Calculated properties

[r2SCAN] CuGaO₆Si₂ in #146: average volume per atom = 8.9 A^3/atom
[HSE06] Ir₃Ni₃Zr₂ in #47, Co_Ni (next to 6 Ir, 2 Ni and 4 Zr), substituted fraction x = 1/12: substitution energy E_sub = 0.91 eV
[SCAN+rVV10] AlFeMnV in #216, Sn_Al, substituted fraction x = 1/8 (remark: doubtful: it includes the strain energy of another functional's geometry): substitution energy E_sub = 1.39 eV
[PBEsol] Ca₂SnTe₃ in #71, Bi_Sn, 11.1% Bi doping (remark: doubtful: the k-mesh, or the interpolation on it, may be too coarse): unit cell dimension b = 6.328 angstrom, mean dopant–neighbour distance over the 6 closest atoms = 3.171 angstrom